{"compound": "AlHg2AgTe4", "space_group": "I-42m, No. 121", "method": "PET-MAD-S 1.6 (machine-learned potential)", "formation energy [eV/atom]": -0.33}
{"compound": "Ta2V3Re6Si", "space_group": "Amm2", "method": "r²SCAN", "formation energy [eV/atom]": -0.39}
{"compound": "AlHgZn2Sr2", "space_group": "P-6m2, No. 187", "method": "HSE", "remark": "doubtful: it includes the strain energy of another functional's geometry", "formation energy [eV/atom]": -0.30}
{"compound": "InGeO3", "space_group": "P-31m, No. 162", "method": "r2SCAN-L", "remark": "doubtful: it includes the strain energy of another functional's geometry", "formation energy [eV/atom]": -1.61}
{"compound": "InGaBi2", "space_group": "I-42d", "method": "HSE", "remark": "doubtful: it includes the strain energy of another functional's geometry", "formation energy [eV/atom]": -0.05}
{"compound": "RuCr3V2Mn2", "space_group": "Pmmm, No. 47", "method": "r²SCAN", "remark": "doubtful", "formation energy [eV/atom]": -0.13}
{"compound": "Sr2BaTe3", "space_group": "C2/c, No. 15", "method": "r²SCAN", "formation energy [eV/atom]": -2.06}
{"compound": "AlCrTaC", "space_group": "P-6m2, No. 187", "method": "GGA-PBEsol", "formation energy [eV/atom]": -0.35}